First-principles data

Task: estimate the HSEsol result for a (110) slab of F3 In1 V1 (C2/m) (thickness t = 11.1 Å).
Answer: computed E_g 0.00 eV

Q: What does SevenNet-0 (machine-learned potential) give for ZnNbF6 (P312)?
A: The elastic constant C44 is 20.73 GPa, the Poisson's ratio (Hill) is 0.306, the polycrystalline P-wave velocity is 3.563 km/s, the speed of sound (shear waves, polycrystal) is 1.882 km/s and the Debye temperature from elastic constants is 261.2 K.

Q: What does HISS give for a (010) slab of Cd1 Se6 Sn5 (C2/m) (thickness t = 12.5 Å)?
A: The computed E_g is 1.34 eV.

Q: What does AM05 give for Pb substituting for Sb in BaSrAgSb (F-43m) (1 in 8) (remark: doubtful: it includes the strain energy of another functional's geometry)?
A: The ΔE_sub is 0.97 eV.

Q: What does PET-MAD-S 1.6 (machine-learned potential) give for Au2 Sb1 Sr2 (Immm)?
A: The G_VRH is 18.74 GPa, the Hill-averaged Young's modulus is 49.76 GPa and the Poisson's ratio (Hill) is 0.327.

Q: What does GGA-PBEsol give for the (0001) surface of Ti4Mo3 (R-3m) (12.8 Å film)?
A: The density of states N(E) averaged over approximately E_F ± 0.2 eV is 1.467 states/eV per atom.

Task: estimate the optB88-vdW result for Al4 Cu5 (I4/mmm).
Answer: density of states N(E) averaged over approximately E_F ± 0.4 eV 0.310 states/eV per atom

Task: estimate the SevenNet-l3i5 (machine-learned potential) result for a neutral Hf-on-Ti antisite (14-fold site) in HfTi4N (P-1) (36-atom cell, from the pure elements).
Answer: E_f 0.14 eV

Q: What does GGA-PBEsol give for Pb6 Se5 Te1 (C2/m) (remark: doubtful: the gap is so narrow that the bands may be inverted)?
A: The reciprocal of the direction-averaged inverse hole effective mass is 0.097 m_e.

Q: What does OFR2 give for C1 Se5 Y6 (C2/m) (remark: doubtful: it includes the strain energy of another functional's geometry)?
A: The formation energy per atom is -1.78 eV atom⁻¹.

Task: estimate the optB88-vdW result for a (10-10) slab of Al2 Ir3 Mn1 (P-3m1) (thickness t = 14.7 Å).
Answer: net magnetic moment μ 0.64 μ_B/atom

Q: What does MACE-MPA-0+D3(BJ) (machine-learned potential) give for Al1 In1 S3 (Cmc21)?
A: The G_VRH is 19.00 GPa, the Hill-averaged Young's modulus is 50.69 GPa and the Poisson's ratio (Hill) is 0.334.